DFT results

[B3LYP-D4/C-PCM] TS2 (Ga–As hydrolysis assisted by NH3, GaAs model cluster Ga(OH)2(H2O)-AsH2, aqueous phase), 3 further explicit waters, etchant at 1 mol/L, hydrolysis; at this point: Ga-As breaks: Ga-As distance (bond to the leaving group) = 3.101 Å, magnitude of the imaginary frequency = 37 cm-1
[B3LYP-D4/C-PCM] transition state 2 for aqueous-phase rupture of the Ga–As bond by H₂O in a Ga(OH)2(H2O)-AsH2 cluster representing GaAs, 6 further explicit waters, in pure water, hydrolysis; at this point: Ga-As breaks: Ga-As distance (bond to the leaving group) = 3.320 Å, magnitude of the imaginary frequency = 40 cm-1
[B3LYP-D4/C-PCM] TS3 for Ga–As cleavage by H3PO4 in the GaAs cluster model Ga(OH)2(H2O)-AsH2 in aqueous solution, 1 further explicit water, etchant at 1 mol/L, a path on which the metal first binds the new group; at this point: Ga-As breaks: Ga-As distance (bond to the leaving group) = 3.036 Å, magnitude of the imaginary frequency = 48 cm-1
[B3LYP-D4/C-PCM] first transition state in the aqueous cleavage of the Ga-As bond of Ga(OH)2(H2O)-AsH2 (a cluster model of GaAs) by acetic acid, 3 further explicit waters, etchant at 1 mol/L, a path on which the metal first binds the new group; at this point: 3 H transfers: Ga-As distance (bond to the leaving group) = 2.446 Å, magnitude of the imaginary frequency = 1068 cm-1
[B3LYP-D4/C-PCM] first transition state in the aqueous oxidation of the Ga-As bond of Ga(OH)2(H2O)-AsH2 (a cluster model of GaAs) by H2O2, no further explicit waters, etchant at 1 mol/L, multistep oxidation; at this point: Ga-O forms, Ga-O breaks and H transfer: Ga-As distance (bond to the leaving group) = 2.418 Å, magnitude of the imaginary frequency = 609 cm-1, Ga-O distance (forming bond) = 2.308 Å, angle between the forming bond and the bond to the leaving group = 98 degrees
[B3LYP-D4/C-PCM] TS3 for Ga–As cleavage by H3PO4 in the GaAs cluster model GaCl2(H2O)-AsH2 in aqueous solution, 3 further explicit waters, etchant at 1 mol/L, a path on which the metal first binds the new group; at this point: Ga-As breaks: Ga-As distance (bond to the leaving group) = 3.067 Å, magnitude of the imaginary frequency = 61 cm-1
[B3LYP-D4/C-PCM] intermediate in the aqueous oxidation of the Ga-As bond of Ga(OH)2(H2O)-AsH2 (a cluster model of GaAs) by H2O2, 2 further explicit waters, etchant at 1 mol/L, multistep oxidation; at this point: with the bond whole and no new group other than water on the metal after the oxidant has split: Ga-As distance (bond to the leaving group) = 2.533 Å
[B3LYP-D4/C-PCM] reaction intermediate for Ga–As bond cleavage by OH⁻ in the GaAs cluster model Ga(OH)2(H2O)-AsH2 in aqueous solution, 1 further explicit water, etchant at 1 mol/L, hydrolysis; at this point: with the bond broken and no new group other than water on the metal: Ga-As distance (bond to the leaving group) = 4.306 Å
[B3LYP-D4/C-PCM] second TS in the Ga-As bond-breaking reaction of the GaAs model cluster Ga(OH)2(H2O)-AsH2 with HF2⁻(aq), 3 further explicit waters, etchant at 1 mol/L, a path on which the metal first binds the new group; at this point: H transfer: Ga-As distance (bond to the leaving group) = 2.438 Å, magnitude of the imaginary frequency = 497 cm-1
[B3LYP-D4/C-PCM] the intermediate in the aqueous cleavage of the Ga-As bond of Ga(OH)2(H2O)-AsH2 (a cluster model of GaAs) by water (helped by NH3), 3 further explicit waters, etchant at 1 mol/L, hydrolysis; at this point: with the bond whole and no new group other than water on the metal (remark: a structure keeps a stray imaginary mode): Ga-As distance (bond to the leaving group) = 2.499 Å
[B3LYP-D4/C-PCM] second transition state in the aqueous cleavage of the Ga-As bond of Ga(OH)2(H2O)-AsH2 (a cluster model of GaAs) by acetic acid, 3 further explicit waters, etchant at 1 mol/L, a path on which the metal first binds the new group; at this point: Ga-O forms and H transfer: Ga-As distance (bond to the leaving group) = 2.479 Å, magnitude of the imaginary frequency = 722 cm-1, Ga-O distance (forming bond) = 2.982 Å, angle between the forming bond and the bond to the leaving group = 71 degrees